* slab model of the tetragonal ZrO₂ (110) surface (P42/nmc, free-standing, 6 cation layers), hkl for a 3.6 × 3.6 × 5.2 Å cell, adsorbate-free, in-plane cell optimized, areas quoted as cleaved: r²SCAN+rVV10 (remark: the same calculation in HSE06 missed its lab check; the k-mesh can miss a band edge) ionisation energy (from the bulk band edge, mean of both faces) 8.19 eV
* isolated slab with 5 metal-atom layers built from bulk P21/c HfO₂ in the (100) orientation, bare surfaces: HSE06 on r²SCAN+rVV10 geometries (remark: not checked against measurements; the k-mesh can miss a band edge) ionisation energy (face with the higher vacuum level) 8.27 eV, ionisation energy (face with the lower vacuum level) 7.99 eV, electron affinity (face with the higher vacuum level) 2.96 eV, electron affinity (face with the lower vacuum level) 2.69 eV, computed band gap (counting any surface states) 5.31 eV